Calculated properties

1. diamond cubic elemental silicon, complex formed by a substitutional zinc dopant and fluorine at an interstitial site, charge 0, spin 1/2, about Cs symmetry, nucleus: Si with 4 Si at 2.35 to 2.36 Å, 3.68 Å from the atom with the most spin: PBEsol on HSE06 geometries (remark: the isotropic part lacks core polarization) ²⁹Si isotropic hf coupling (Axx + Ayy + Azz)/3 -17.1 MHz, silicon-29 dipolar hyperfine coupling constant (A∥ − A_iso)/2 -4.78 MHz